DFT results

formula  space group  method  quadrupole coupling of ¹²¹Sb [mm/s]
Rb3SbCl6  Fm-3m  r2SCAN+rVV10  0.00